formula; symmetry; case; theory; mean isomer shift against CaSnO3 or SnO2 [mm/s]
Fr2Sn3Te5; C2/m; 119Sn Mössbauer spectrum; r2SCAN+rVV10; 3.00
Sn2Te3; Pnma; 119Sn Mössbauer spectrum; r2SCAN+rVV10; 2.95
intermetallic La2NiAu3Sn4; #115; 119Sn Mössbauer spectroscopy; r²SCAN; 1.86
intermetallic LaRhPtSn2; #129; 119Sn Mössbauer spectroscopy; r²SCAN; 1.61
intermetallic Co3InSn5; #12; 119Sn Mössbauer spectroscopy; r²SCAN; 2.24
SrSn5Cl12; C2/m; 119Sn Mössbauer spectrum; r2SCAN+rVV10; 4.40
Sn2Se3S; Pmn21; 119Sn Mössbauer spectrum; r2SCAN+rVV10; 1.30
intermetallic NiAu2Sn4; #166; 119Sn Mössbauer spectroscopy; r²SCAN; 2.29
Ce3PbSn6; Cmmm; 119Sn Mössbauer spectrum; r²SCAN; 2.28
manganese tin selenide MnSn5Se6; #12; 119Sn Mössbauer spectroscopy; r2SCAN+rVV10; 3.72
InGaSn3; P21/m; 119Sn Mössbauer spectrum; r²SCAN; 2.55
Ba2AgSn7; P-4m2; 119Sn Mössbauer spectrum; r²SCAN; 2.29
manganese tin sulfide MnSn2S3; #62; 119Sn Mössbauer spectroscopy; r2SCAN+rVV10; 3.64
LaCuAuSn2; P4/nmm; 119Sn Mössbauer spectrum; r²SCAN; 1.86
C8H8O14P2Sn4; #14; 119Sn Mössbauer spectroscopy; r2SCAN+rVV10; 3.28
intermetallic Yb3Sn5; #63; 119Sn Mössbauer spectroscopy; r²SCAN; 2.20